First-principles data

DFT (PBEsol) predicts that Sn3Si2Ge (Imm2) (-0.5% biaxial strain in the (001) plane) has a lowest Γ-point phonon frequency excluding acoustic modes (imaginary reported as negative) of 56.49 cm⁻¹.
HSEsol predicts that cobalt gallium germanide (Co₂GaGe) (Fm-3m, no. 225) has a lowest Γ-point phonon frequency excluding acoustic modes (imaginary reported as negative) of 212.3 cm⁻¹.
DFT (PBEsol) gives titanium ruthenium iron germanide (TiRuFeGe) (F-43m, no. 216) (uniaxial [001] strain of +3%) a lowest Γ-point phonon frequency excluding acoustic modes (imaginary reported as negative) of 210.3 cm⁻¹.
r2SCAN+D3(BJ) gives Al₂Au₂Se₃S (Pm, no. 6) a lowest Γ-point phonon frequency excluding acoustic modes (imaginary reported as negative) of 44.58 cm⁻¹.
PET-OMat-S (machine-learned potential) predicts that gamma′-Ni₃Ti has a lowest Γ-point phonon frequency excluding acoustic modes (imaginary reported as negative) of 199.7 cm⁻¹.
DFT (PBEsol) gives InLu₃C₂F₄ (Cm, no. 8) a lowest Γ-point phonon frequency excluding acoustic modes (imaginary reported as negative) of 80.00 cm⁻¹, a one-third of the trace of the high-frequency dielectric tensor of 6.427 and a directionally averaged long-wavelength refractive index of 2.535.
PET-MAD-S 1.6 (machine-learned potential) gives Al8Si (I4/mmm) a lowest Γ-point phonon frequency excluding acoustic modes (imaginary reported as negative) of 105.1 cm⁻¹.
r2SCAN+D3(BJ) gives lithium hafnium chloride (Li₂HfCl₆) (R-3, no. 148) (ε = -3% along [11-20], all other strain components zero) a lowest Γ-point phonon frequency excluding acoustic modes (imaginary reported as negative) of 92.71 cm⁻¹.